With r²SCAN+rVV10, we obtain for the etch step (*Ge)2(*GeH)Ge(SH) + HCl(g) → (*Ge)2GeCl(SH) + *GeH2 (HCl breaking the Ge-Ge dimer bond) on one-SH-one-H-per-dimer Ge(100)-(2×1) with all SH on the same side of the row (the site Ge atom begins bonded to S at 2.26 Å and to Ge at 2.45, 2.46, 2.50 Å, 1.28 nm² lateral cell) an interatomic Ge-Cl distance in the activated complex (bond made by the reaction) of 3.26 Å, an interatomic Ge-H distance in the activated complex (bond made by the reaction) of 1.79 Å, an interatomic Cl-H distance in the activated complex (bond cleaved by the reaction) of 1.88 Å, a r‡(Ge-Ge), bond cleaved in the reaction of 3.08 Å and a lower bound on the imaginary frequency of the first-order saddle point of 690 cm-1.